{"compound": "bare Ru(0001) as against amorphous Ta2O5 with 4.7 × 10¹⁴ OH/cm²", "system": "initial uptake of tricarbonyl(1,3-cyclohexadiene)ruthenium with no inhibitor, at 10 Pa precursor", "method": "transition-state theory on r²SCAN+rVV10 (no better than guessing on published processes)", "remark": "this method missed its lab check on sticking probabilities; first steps on ideal surfaces, not a film's selectivity; one patch of a glass that a learned potential made; the slab has a lower form; this approach missed its lab check on selectivity; uptake on Ru(0001) may be too high; uptake on Ta2O5 may be too low", "log10[uptake rate on Ru(0001) / uptake rate on Ta2O5] at 150 °C": 11.8, "log10[uptake rate on Ru(0001) / uptake rate on Ta2O5] at 250 °C": 11.0, "log10[uptake rate on Ru(0001) / uptake rate on Ta2O5] at 350 °C": 10.1}